Simulation summary

Within r2SCAN meta-GGA, a substitutional S impurity at the F site in tetragonal magnesium fluoride is found to have a local magnetic moment on the S atom in charge state +4, within its PAW sphere of 0.48 μB, a local magnetic moment on the S atom in charge state +2, within its PAW sphere of 0.49 μB and a local magnetic moment on the S atom in charge state 0, within its PAW sphere of 0.55 μB.